Simulation summary

At the r²SCAN+rVV10 level, an Ag$_3$PS$_4$ (010)/CuGaSe$_2$ (101) junction shows a work of separation of 0.354 J/m², a smallest cross-interface atomic separation of 2.16 Å and an interface dipole of 0.0747 eV.
At the r²SCAN+rVV10 level, a CuInSe$_2$ (110)/Li$_2$S (110) junction shows a work of separation of 1.03 J/m², a smallest cross-interface atomic separation of 2.30 Å and an interface dipole of 1.14 eV.
According to r²SCAN+rVV10, a ZrRu (110)/HfSiO$_4$ (101) junction has a smallest cross-interface atomic separation of 2.23 Å and an interface dipole of 2.06 eV.
According to r²SCAN+rVV10, a SnSe (010) (Cmcm)/tetragonal BaTiO$_3$ (210) junction has a smallest cross-interface atomic separation of 2.14 Å.
According to r²SCAN+rVV10, a Re (0001)/Mg$_2$V$_2$O$_7$ (001) junction has a smallest cross-interface atomic separation of 2.06 Å and an interface dipole of 0.560 eV.
According to r²SCAN+rVV10 with HSE06 band edges, LaBi (100) on top of CaWO$_4$ (001) (remark: this method failed a lab check: a barrier's change between two metals on one substrate) has an electron Schottky barrier of 0.628 eV and a hole Schottky barrier of 4.95 eV.
At the r²SCAN with HSE06 band edges level, IrZr on amorphous HfSiO4 (remark: a learned potential made the glass; doubtful) shows a hole Schottky barrier of 4.82 eV.
According to r²SCAN+rVV10 with HSE06 band edges, Al (110) on top of Dy$_2$O$_2$Te (103) (remark: this method failed a lab check: a barrier's change between two metals on one substrate; 4f levels left out) has an electron Schottky barrier of 0.218 eV and a hole Schottky barrier of 1.45 eV.
According to r²SCAN+rVV10 with HSE06 band edges, P-3m1 Pr2O2S(0001) on Fm-3m CaO(100) (remark: 4f levels left out) has a valence band offset of Pr$_2$O$_2$S with respect to CaO of 0.356 eV and a conduction band offset of Pr$_2$O$_2$S with respect to CaO of -1.08 eV.
According to r²SCAN+rVV10, a HgCdTe$_2$ (112) [zincblende (110)]/CeO$_2$ (110) junction, lattice match 2 has a work of separation of 0.501 J/m², a smallest cross-interface atomic separation of 2.21 Å and an interface dipole of 1.67 eV.
According to r²SCAN+rVV10, an Au (111)/RbAgO (101) junction has a smallest cross-interface atomic separation of 2.19 Å and an interface dipole of 3.21 eV.
According to r²SCAN+rVV10, a GaO$_2$H (100)/MgTe (10$\bar{1}$0) junction has a work of separation of 0.401 J/m², a smallest cross-interface atomic separation of 2.10 Å and an interface dipole of -0.801 eV.
According to r²SCAN+rVV10, an Ag$_3$PO$_4$ (110)/InP (110) junction has a work of separation of 1.18 J/m², a smallest cross-interface atomic separation of 2.13 Å and an interface dipole of 0.336 eV.
At the r²SCAN+rVV10 level, a Bi$_2$O$_2$Te (103)/SnSb$_2$Te$_4$ (0001) junction shows a work of separation of 0.390 J/m², a smallest cross-interface atomic separation of 3.16 Å and an interface dipole of 0.0772 eV.
At the r²SCAN+rVV10 level, a Pd (100)/Bi$_2$TeO$_6$ (010) junction shows a smallest cross-interface atomic separation of 2.03 Å and an interface dipole of -0.592 eV.
According to r²SCAN+rVV10, a Nb$_2$AlC (0001)/YCuS$_2$ (100) junction (remark: this method failed a lab check: work of separation) has a work of separation of 2.20 J/m².